Computed values

At the hybrid DFT (HSE06) level, the (010) InAl2AsSb2 surface in Imm2 (6.5 Å thick layer) shows an ionization energy of 5.48 eV.
At the DFT-PBEsol level, the neutral point defect V_{Ni} (site 2 of 2) in FeRhNi6 in P-6m2 (supercell size: 24 atoms, reference: pure elements) shows a formation enthalpy of 1.65 eV.
According to MACE-MPA-0 (machine-learned potential), Zr4NiGa in I422 has a cell volume per atom of 19.6 A^3/atom.
According to DFT-PBEsol, a (010) film of Zr2PtGe (about 8 Å thick (on the ordered crystal's own axes)) has a lattice parameter a of 5.439 angstrom, a lattice parameter b of 7.598 angstrom, a mean NN distance of 2.632 angstrom and a distance between the outermost atomic planes of 6.164 angstrom.
At the PET-OMAD-S (machine-learned potential) level, Hf2Sn in I4/mcm shows a wavenumber of the lowest-lying optical phonon at the Brillouin zone centre (negative if imaginary) of 43.24 cm^-1.
According to DFT-PBEsol, the point defect Br_{Se} in Y5NiSe4 in I4/m (substituted fraction x = 1/12) has an electronic density of states near the Fermi level (within about 0.4 eV) of 0.589 states/eV per atom.
At the DFT (LDA) level, a neutral Si vacancy (site 2 of 2) in Ge3Si2 in I-4m2 (30-atom cell, Si-rich) (remark: doubtful: it includes the strain energy of another functional's geometry) shows a formation enthalpy of 2.98 eV.
According to DFT (r2SCAN), Zr10Ga6C in P-31m has an electronic density of states near the Fermi level (within about 0.4 eV) of 0.762 states/eV per atom.
According to MS1, the (001) Ti5VIr6 surface in Immm (18.2 Å thick layer) has an electron work function of 4.58 eV.
At the hybrid DFT (HSE06) level, the (010) Rb2CaZn2S4 surface in C2/m (7.9 Å thick layer) shows an ionization energy of 4.88 eV.
According to r2SCAN-L, Zr2InAl in P4/mmm (remark: doubtful: the average over energy may be far from the value at the Fermi level itself, and can even change the other way) has an electronic density of states near the Fermi level (within about 0.4 eV) of 0.661 states/eV per atom.
At the hybrid DFT (HSE06) level, the (10-11) PtAg surface in R-3m (9.6 Å thick layer) shows an electron work function of 4.66 eV.
At the DFT-PBEsol level, NdNiSb2 in P4/nmm (remark: doubtful) shows a cell length c of 9.558 angstrom.
At the BEEF-vdW level, the (010) MnFe2Ni3 surface in Amm2 (5.2 Å thick layer) shows an electronic density of states near the Fermi level (within about 0.2 eV) of 1.113 states/eV per atom and a highest spin magnetic moment among all atomic sites of 3.746 μB.
According to TASK, the (001) surface plane of zinc molybdate (ZnMoO4) in P2/c (9.7 Å thick layer) has a conduction band minimum below the vacuum level of 4.16 eV.
According to DFT (r2SCAN), the (010) surface of AuGaS2 in Cc (16.8 Å film) has a conduction band minimum below the vacuum level of 3.98 eV.
According to hybrid DFT (HSE06), the (010) surface of HgZn2SSe2 in Cm (6.0 Å film) has an ionization energy of 6.23 eV.
According to vdW-DF2, the (010) surface of Ir2S3 in Pbcn (12.0 Å film) has an ionization energy of 5.35 eV.
According to DFT (r2SCAN), the neutral point defect V_{Si} (site 4 of 5) in Ge9Si5 in Cm (42-atom host supercell) has an average outward displacement of the defect's nearest neighbors of -0.150 angstrom and a largest displacement magnitude among host-lattice atoms of 0.223 angstrom.
At the hybrid DFT (HSE06) level, the (11-20) surface of Y3AsS2 in P-3m1 (9.8 Å film) shows an electron work function of 2.80 eV.
According to DFT-PBEsol, Ti2GaC MAX phase in P6_3/mmc has an electronic density of states near the Fermi level (within about 0.4 eV) of 0.380 states/eV per atom.
At the DFT-PBEsol level, the neutral point defect Ni_{Ag} in Ag2Cu3NiSn2 in Pmm2 (supercell size: 32 atoms, reference: pure elements) shows a formation enthalpy of -0.31 eV.
At the r2SCAN+SOC level, the (010) Sr2Cu surface in Pnma (4.3 Å thick layer) shows an electronic density of states near the Fermi level (within about 0.2 eV) of 0.740 states/eV per atom.
At the HSEsol level, Co2AlSi2 in P-3m1 shows an electronic density of states near the Fermi level (within about 0.4 eV) of 0.236 states/eV per atom.